ScTa2VRu4 (P4/mmm) | PET-OMat-S (machine-learned potential) | energy of mixing from ScV3Ru4 and ScTa3Ru4 in the P4/mmm structure -0.284 meV/atom